PBE+D3(BJ) gives a cadmium substitutional on gallium (site 4 of 4) in trigonal Ga4Te3Se [P3m1] (site fraction 1/16) a theoretical gap between filled and empty levels of 0.000 eV.
GGA-PBE predicts that a neutral lithium-site vacancy in tetragonal Li2HgI4 [P-42m] (cell size N_atoms = 28) has a mean outward shift of the defect site's first shell of neighbours of -0.179 Å and a largest shift of a host atom of 0.287 Å.
WC predicts that hexagonal WRh3 (0001) [P6_3/mmc] (film thickness 8.8 Å) (remark: doubtful: it includes the strain energy of another functional's geometry) has a surface energy of 2.78 J/m2.
GGA-PBE predicts that rhombohedral PbAl2SnO6 [R3] has a shear modulus (Hill average) of 72.47 GPa, a Young's modulus (Hill average) of 186.7 GPa, an elastic constant C11 of 300.1 GPa and an elastic constant C12 of 120.4 GPa.
PET-OMat-S (machine-learned potential) gives orthorhombic CoPtNi (010) [Imm2] (film thickness 3.6 Å) a surface energy of 2.19 J/m2.
GGA-PBEsol predicts that bcc Fe (001) [Im-3m] (film thickness 7.2 Å) has a magnetic moment of 2.63 μB/atom.
GGA-PBE predicts that a neutral Al vacancy (site 3 of 3) in TiAl3O6 [R3] (40-atom cell) has a net spin moment of the cell of 1 μB and a largest spin moment on one atom of 0.430 μB.
GGA-PBE predicts that orthorhombic Pt2GeSi (100) [Pmn2_1] (film thickness 5.4 Å) has a work function of 4.67 eV.
GGA-PBEsol predicts that trigonal Pb3S2Se (11-20) [P-3m1] (film thickness 4.2 Å) has an electron affinity of 3.16 eV.
HSE06+D3(BJ) gives monoclinic Sc5AlN6 (100) [C2/m] (film thickness 6.6 Å) an electron affinity of 2.21 eV.
MACE-MPA-0 (machine-learned potential) gives a neutral Zr vacancy in ZrNi2 [Fd-3m] (24-atom cell, Ni-rich) a formation energy of -0.39 eV.
GGA-PBE predicts that wurtzite MgTe (10-10) (film thickness 16.0 Å) has an electron affinity of 3.43 eV.
r²SCAN gives Sn substituting for Al (site 2 of 2) in Al2Ga3As5 [Cm] (1 in 6) a theoretical widest gap near the Fermi level of 0.749 eV and a theoretical gap between filled and empty levels of 0.000 eV. Measurements on Al0.40Ga0.60As (alloy, F-43m) find a band gap of 1.92 eV (film, 296 K, band-edge photoluminescence peak energy, composition by AES).
PET-OMAD-S+D3(BJ) (machine-learned potential) predicts that rhombohedral Bi2Te2S [R-3m] has a lowest optical phonon at the zone centre (negative if imaginary) of 43.10 cm⁻¹.
DFT-LDA predicts that orthorhombic SnSi3 (100) [Pmn2_1] (4.0-Å-thick slab passivated with hydrogen) has a theoretical band gap of 2.03 eV.
GGA-PBEsol predicts that orthorhombic TaTiSi2 (010) [Cmmm] (film thickness 11.4 Å) has a work function of 3.96 eV.
GGA-PBEsol gives monoclinic NbReSi4 (100) [C2/m] (film thickness 4.0 Å) a work function of 4.49 eV.
WC predicts that Nowotny–Juza LiZnP (110) (film thickness 10.2 Å) has an electron affinity of 2.94 eV.
GGA-PBEsol predicts that trigonal Mg2ZnS3 (11-20) [P-3m1] (film thickness 9.1 Å) has a surface energy of 0.92 J/m2.
DFT-LDA gives an ultrathin sheet of W2Mo2Se6TeS a theoretical band gap of 1.45 eV.
GGA-PBEsol gives a zinc substitutional on iron (next to 8 Fe) in cubic Fe9Co7 [Pm-3m] (site fraction 1/18) a lattice constant a of 5.609 Å, a mean distance from the doped site to its 8 nearest neighbours of 2.470 Å and a change in volume per atom of 0.454 %.
GGA-PBE gives monoclinic Sn3Si5 [Pm] a shear modulus (Hill average) of 42.03 GPa and a Young's modulus (Hill average) of 103.0 GPa.
DFT-LDA gives Ga substituting for Sn in SnSi3C4 [P-43m] (1 in 8) (remark: doubtful) a substitution energy of -0.12 eV.
GGA-PBE predicts that orthorhombic Fe2PtNi (110) [Pmmm] (film thickness 8.6 Å) has a work function of 4.95 eV.
r²SCAN gives a cadmium substitutional on magnesium in orthorhombic MgHfB4 [Pmmm] (site fraction 1/4) a lattice constant a of 3.129 Å, a lattice constant b of 3.514 Å, a lattice constant c of 5.379 Å, a mean distance from the doped site to its 12 nearest neighbours of 2.568 Å and a change in volume per atom of 1.644 %.
r2SCAN+rVV10 gives Cr3Si [Pm-3n] a density of states within about 0.4 eV of the Fermi level of 0.642 states/eV per atom.
GGA-PBE predicts that a (10-10)-oriented film of YAuSn (slab thickness of about 8 Å) has a lattice constant a of 4.705 Å, a lattice constant b of 7.465 Å, a mean distance to the nearest neighbour of 2.879 Å and a height between the outermost atoms of 7.048 Å.
GGA-PBEsol predicts that trigonal AuCuSn2 (11-20) [P-3m1] (film thickness 8.5 Å) has a mean distance to the nearest neighbour of 2.652 Å, a distance between the film's outermost nuclei of 6.394 Å and a shortest distance between two atoms of 2.618 Å.
RPBE gives monoclinic Sn6Ge8SiC5 [Pm] (remark: doubtful: it includes the strain energy of another functional's geometry) a formation energy of 0.65 eV/atom.
r2SCAN+rVV10 gives a neutral phosphorus-site vacancy (site 7 of 8) in monoclinic In2GaAlP4 [Cm] (cell size N_atoms = 32) (remark: doubtful) a net spin moment of the cell of 0.333 μB and a largest spin moment on one atom of 0.033 μB.
r²SCAN predicts that TaSi2 [Fddd] has a density of states within about 0.4 eV of the Fermi level of 0.256 states/eV per atom.
HSE predicts that an oxygen substitutional on nitrogen (next to 2 B) in a sheet of AlBN2 (site fraction 1/16) has a theoretical widest gap near the Fermi level of 4.033 eV, a theoretical gap between filled and empty levels of 0.209 eV and a largest spin moment on one atom of 0.027 μB.